Al₂NiRh in P4/mmm, no. 123 was studied in r²SCAN, where its formation energy equals -0.87 eV/atom. Within HSE06, the As_{Si} defect (4-fold site) in Au₄Ba₂MgSi₃ in P4̄m2, no. 115 (1 in 12) (remark: doubtful: it includes the strain energy of another functional's geometry) is found to have a substitution energy of -0.69 eV. the (1 1 0) IrTa surface in P4/mmm, no. 123 (6.0 Å film) was studied in PBEsol, where its surface energy equals 3.24 J/m2. the (1 0 0) Ag₃PTe₄ surface in Pmn2₁, no. 31 (8.6 Å film) was studied in SOGGA, where its ionization potential equals 4.49 eV. Within r²SCAN, a nanosheet of HfPtSe₂Te₂ (remark: doubtful) is found to have an ionization potential of 5.10 eV. the (101̄0) Ca₂Cu₃Ge surface in P6₃/mmc, no. 194 (4.6 Å film) was studied in PBEsol, where its work function equals 2.75 eV. Within optB88-vdW, a neutral S-on-Hg antisite (site 3 of 3) in CdHg3Zn2S6 in P3m1 (36-atom cell, from the pure elements) (remark: doubtful: it includes the strain energy of another functional's geometry) is found to have a formation energy of 1.72 eV. the (1 0 0) Fe₇Mn surface in I4/mmm, no. 139 (5.9 Å film) was studied in HSE06 (remark: doubtful: it includes the strain energy of another functional's geometry), where its surface energy equals 1.94 J/m2. Within r²SCAN, the (1 0 0) AsB₃N₂ surface in I4̄m2, no. 119 (7.1 Å film) is found to have a calculated band gap of 0.00 eV. The Hf_{Y} defect in GaPdY₂ in Fm3̄m, no. 225 (1 in 16) was studied in r²SCAN+SOC, where its density of states within about 0.4 eV of the Fermi level equals 0.554 states/eV per atom. Within PBEsol+D3, Ca₂Cl₂O in P3̄m1, no. 164 is found to have an electron effective mass of 0.76 m_e. The Cu_{Fe} defect in Be₁₂Fe in I4/mmm, no. 139 (1 in 4) was studied in r²SCAN, where its density of states within about 0.4 eV of the Fermi level equals 0.162 states/eV per atom. The (010) surface of In2GaP2As in Cm (4.1 Å film) was studied in PBEsol, where its ionization potential equals 5.33 eV. Within PET-MAD-S 1.6 (machine-learned potential), N₅Ti₆ in C2/m, no. 12 is found to have a shear modulus (Hill average) of 146.4 GPa, a Young's modulus (Hill average) of 359.8 GPa, a Poisson's ratio (Hill average) of 0.229, a longitudinal speed of sound in a polycrystal of 8.912 km/s, a transverse speed of sound in a polycrystal of 5.284 km/s and an elastic Debye temperature of 801.1 K. The Vac_{P}⁰ defect in Cs₂NiP₂S₆ in P2₁/c, no. 14 (44-atom cell, from the pure elements) was studied in HSE06, where its formation energy equals 3.11 eV. A neutral As-on-P antisite in Ga3PAsSb in Pmn21 (24-atom cell) was studied in r²SCANh, where its calculated widest gap near the Fermi level equals 0.986 eV and its calculated gap between filled and empty levels equals 0.986 eV. The (100) surface of YCoSn in Pnma (3.6 Å film) was studied in LDA (remark: doubtful: it includes the strain energy of another functional's geometry), where its surface energy equals 1.40 J/m2. Within r²SCAN, a neutral Co vacancy (next to 6 Co) in Ta4Co7Ag in R-3m (36-atom cell, from the pure elements) is found to have a formation energy of 1.93 eV. The (10-10) surface of Zr2CoGa3 in P63/mmc (4.5 Å film) was studied in PBEsol, where its work function equals 3.73 eV. Within r²SCAN+SOC, Ga₈RuZr₂ in P4/mmm, no. 123 is found to have a density of states within about 0.4 eV of the Fermi level of 0.354 states/eV per atom. Within HSE06, the Cuᵢ⁰ defect in AgCu₂S₄Sb in I4̄2m, no. 121 (32-atom cell) is found to have a calculated widest gap near the Fermi level of 0.583 eV and a calculated gap between filled and empty levels of 0.000 eV. The Vac_{U}⁰ defect in rock-salt uranium monoantimonide (32-atom cell, Sb-rich) was studied in r²SCAN (remark: doubtful: it includes the strain energy of another functional's geometry), where its formation energy equals 0.76 eV. the (1 1 0) CrMo₄V₈ surface in C2/m, no. 12 (7.6 Å film) was studied in optPBE-vdW, where its work function equals 4.09 eV. Fe₆MnNi₇ in P4/mmm, no. 123 was studied in PBEsol, where its elastic constant C13 equals 161.5 GPa, its elastic constant C33 equals 351.1 GPa, its elastic constant C44 equals 150.4 GPa, its largest spin moment on one atom equals 2.514 μB and its Poisson's ratio (Hill average) equals 0.280.